Simulation summary

According to HISS, a substitutional fluorine impurity (F_O) in amorphous In-Ga-Zn-O of composition In:Ga:Zn = 1:2:1 (parent site O, CN = 3: Ga (1.85 Å), Zn (1.94 Å), In (2.27 Å)) (remark: a learned potential made the glass; not checked against measurements; one site in one model) has a Fermi level, counted upwards from the conduction band minimum, at which the ion takes two electrons and parts into a neutral O vacancy and a distant ion (charge +1) of 0.16 eV. According to DFT (r2SCAN), one F atom replacing one O atom in amorphous In-Ga oxide (In:Ga atomic ratio 1:2) (at an O site originally bonded to Ga at 1.79 Å, Ga at 1.83 Å) (remark: a learned potential made the glass; not checked against measurements; one site in one model; a lower form exists) has a Fermi level, counted upwards from the conduction band minimum, at which the ion takes two electrons and parts into a neutral O vacancy and a distant ion (charge +1) of 0.05 eV. According to HSE06 (relaxed in HSE06), a substitutional chlorine impurity (Cl_O) in amorphous In-Ga-Zn-O of composition In:Ga:Zn = 1:3:2 (first coordination shell of the O site before defect formation: Ga 1.84 Å, Zn 1.98 Å, Ga 2.01 Å, Zn 2.16 Å) (remark: a learned potential made the glass; not checked against measurements; one site in one model; a lower form of another sort isn't counted) has a Fermi level, counted upwards from the conduction band minimum, at which the ion takes two electrons and parts into a neutral O vacancy and a distant ion (charge +1) of -0.01 eV. According to DD-PBE0, one F atom replacing one O atom in amorphous In-Ga oxide (In:Ga atomic ratio 2:1) (O site with Ga–O = 1.81 Å and In–O = 2.14, 2.28 Å before defect formation) (remark: a learned potential made the glass; not checked against measurements; one site in one model) has a Fermi level, counted upwards from the conduction band minimum, at which the ion takes two electrons and parts into a neutral O vacancy and a distant ion (charge +1) of 0.63 eV. According to hybrid DFT (HSE06), substitutional F at the O site in amorphous InGaZnO4 quenched at 270 K/ps (O site originally coordinated by Ga (1.88 Å), two In (2.08 and 2.36 Å) and Zn (2.28 Å)) (remark: a learned potential made the glass; not checked against measurements; one site in one model; includes a lasting rearrangement of the glass) has a Fermi level, counted upwards from the conduction band minimum, at which the ion takes two electrons and parts into a neutral O vacancy and a distant ion (charge +1) of 0.26 eV. According to hybrid DFT (HSE06), Cl on O's site in amorphous In-Ga-Zn oxide (In:Ga:Zn = 1:1:4) (at an O site originally bonded to Ga at 1.82 Å, Zn at 1.90 Å, Zn at 1.94 Å) (remark: a learned potential made the glass; not checked against measurements; one site in one model) has a Fermi level, counted upwards from the conduction band minimum, at which the ion takes two electrons and parts into a neutral O vacancy and a distant ion (charge +1) of 0.55 eV. At the hybrid DFT (HSE06) level, F on O's site in amorphous In-Ga-Zn oxide (In:Ga:Zn = 1:1:2) (mean over 3 sites with 1 In + 1 Ga + 2 Zn around the replaced O) (remark: a learned potential made the glass; not checked against measurements) shows a Fermi level, counted upwards from the conduction band minimum, at which the ion takes two electrons and parts into a neutral O vacancy and a distant ion (charge +1) of 0.20 eV. At the HSE06 (relaxed in HSE06) level, a substitutional fluorine impurity (F_O) in amorphous In-Ga-Zn-O of composition In:Ga:Zn = 3:1:2 (site: O, original bonds: O–In 2.07 Å, O–In 2.13 Å, O–In 2.15 Å) (remark: a learned potential made the glass; not checked against measurements; one site in one model; includes a lasting rearrangement of the glass) shows a Fermi level, counted upwards from the conduction band minimum, at which the ion takes two electrons and parts into a neutral O vacancy and a distant ion (charge +1) of 0.92 eV. At the hybrid DFT (HSE06) level, a substitutional fluorine impurity (F_O) in amorphous In-Ga-Zn-O of composition In:Ga:Zn = 2:1:1 (parent site O, CN = 3: Ga (1.84 Å), Zn (1.86 Å), In (2.14 Å)) (remark: a learned potential made the glass; not checked against measurements; one site in one model; includes a lasting rearrangement of the glass) shows a Fermi level, counted upwards from the conduction band minimum, at which the ion takes two electrons and parts into a neutral O vacancy and a distant ion (charge +1) of 0.78 eV. At the DFT (r2SCAN) level, Cl on O's site in amorphous Ga-Zn oxide (Ga:Zn = 1:1) (at an O site originally bonded to Ga at 1.83 Å, Ga at 1.84 Å, Zn at 1.98 Å) (remark: a learned potential made the glass; not checked against measurements; one site in one model; includes a lasting rearrangement of the glass) shows a Fermi level, counted upwards from the conduction band minimum, at which the ion takes two electrons and parts into a neutral O vacancy and a distant ion (charge +1) of 0.25 eV. At the HSE06 (relaxed in HSE06) level, substitutional F at the O site in amorphous In2O3 (O site, d(O–In) = 2.05, 2.11, 2.20, 2.23 Å in the pristine structure) (remark: a learned potential made the glass; not checked against measurements; one site in one model) shows a Fermi level, counted upwards from the conduction band minimum, at which the ion takes two electrons and parts into a neutral O vacancy and a distant ion (charge +1) of 1.11 eV. According to HSE06 (relaxed in HSE06), a substitutional chlorine impurity (Cl_O) in amorphous In-Ga-Zn-O of composition In:Ga:Zn = 2:1:2 (O site originally coordinated by Zn (2.01 Å) and three In (2.08, 2.19 and 2.24 Å)) (remark: a learned potential made the glass; not checked against measurements; one site in one model) has a Fermi level, counted upwards from the conduction band minimum, at which the ion takes two electrons and parts into a neutral O vacancy and a distant ion (charge +1) of 0.09 eV. According to HISS, one F atom replacing one O atom in amorphous In-Zn oxide (In:Zn atomic ratio 1:2) (site: O, original bonds: O–Zn 1.86 Å, O–Zn 1.90 Å, O–Zn 1.90 Å) (remark: a learned potential made the glass; not checked against measurements; one site in one model) has a Fermi level, counted upwards from the conduction band minimum, at which the ion takes two electrons and parts into a neutral O vacancy and a distant ion (charge +1) of 0.21 eV. At the HSE06 (relaxed in HSE06) level, one Cl atom replacing one O atom in amorphous Ga-Zn oxide (Ga:Zn atomic ratio 5:1) (site: O, original bonds: O–Ga 1.83 Å, O–Ga 1.84 Å, O–Ga 1.92 Å) (remark: a learned potential made the glass; not checked against measurements; one site in one model) shows a Fermi level, counted upwards from the conduction band minimum, at which the ion takes two electrons and parts into a neutral O vacancy and a distant ion (charge +1) of -0.67 eV. At the DFT (r2SCAN) level, a substitutional chlorine impurity (Cl_O) in amorphous In-Ga-Zn-O of composition In:Ga:Zn = 5:1:6 (O site, d(O–Zn) = 1.91, 1.93, 1.94, 1.98 Å in the pristine structure) (remark: a learned potential made the glass; not checked against measurements; one site in one model) shows a Fermi level, counted upwards from the conduction band minimum, at which the ion takes two electrons and parts into a neutral O vacancy and a distant ion (charge +1) of 0.73 eV. According to DFT (r2SCAN), one F atom replacing one O atom in amorphous In-Zn oxide (In:Zn atomic ratio 1:3) (O site, d(O–Zn) = 1.92, 1.96, 1.99, 2.02 Å in the pristine structure) (remark: a learned potential made the glass; not checked against measurements; one site in one model; includes a lasting rearrangement of the glass) has a Fermi level, counted upwards from the conduction band minimum, at which the ion takes two electrons and parts into a neutral O vacancy and a distant ion (charge +1) of 0.94 eV.